1. Ag2ScAlO4 (R-3m, No. 166): LDA+U (remark: doubtful) orientationally averaged effective hole mass (harmonic average) 1.107 mₑ
2. C10H8Br2Cl2N2Pt (P-1), at 4 GPa: r²SCANh calculated direct band gap 2.674 eV
3. Co6HfTaTiSi6 (Fmm2, No. 42): PET-OMat-S (machine-learned potential) Voigt–Reuss–Hill shear modulus 88.12 GPa, modulus of elasticity (Hill average) 228.7 GPa, ν_VRH 0.297, longitudinal acoustic velocity (polycrystalline average) 6.213 km/s, polycrystalline shear wave velocity 3.336 km/s, elastic Debye temperature θ_D 471.7 K
4. 1T-TaS2 (P-3m1, No. 164), [11-20] axis strained uniaxially by -1.5%: LDA DOS within ~0.2 eV of E_F 0.468 states/eV per atom, average Fermi velocity 5.639 10⁵ m/s